rev-vdW-DF2 predicts that the reaction CHCCCHO* → CHCCCO* + H* on Ir(100) (remark: not checked against measurements) has an energy change of the surface reaction, each species adsorbed on its own of -0.18 eV.